First-principles data

DFT-PBEsol run on Hf4NiGe4 [Pnma] finished: volume = 17.0 A^3/atom
r2SCAN+rVV10 run on Sc4InTe6 [Cmcm] finished: volume = 28.4 A^3/atom
DFT-r2SCAN run on BaLa2Te4 [Pnma] finished: volume = 38.4 A^3/atom
DFT-r2SCAN run on BaIr2Zn2 [I4/mmm] finished: volume = 20.1 A^3/atom